Computed values

At the r²SCAN+U level, tetragonal FeOF (space group P4$_2$/m, tetragonal) (temperature: 600 K) shows a median free path (heat carriers) of 5.8 nm, a median speed (heat carriers) of 3.4 km/s and a median lifetime (heat carriers) of 1.6 ps.
At the r²SCAN level, rhombohedral Eu$_2$BN$_2$Br (space group R-3m, rhombohedral) (temperature: 300 K) shows a frequency below which heat is carried (50%) of 58 cm-1 and a frequency below which heat is carried (90%) of 91 cm-1.
At the r²SCAN level, Nd$_3$CuGeS$_7$ (space group P6$_3$, #173) shows a highest polar longitudinal frequency of 437 cm-1.
According to r²SCAN+SOC, marcasite FeTe$_2$ (remark: The undoped crystal's own electrons and holes change the coefficient by 10 μV/K or more up to 10¹⁹ per cm³ at 600 K and up to 10²⁰ at 900 K, and the second set's often at heavier doping and lower temperature too. Those values hang on the gap, and on giving electrons and holes the same relaxation time. r2SCAN usually makes a gap too narrow) has a undoped Seebeck coefficient (300 K) of 414 μV/K, a undoped Seebeck coefficient (600 K) of 172 μV/K and a undoped Seebeck coefficient (900 K) of 62 μV/K.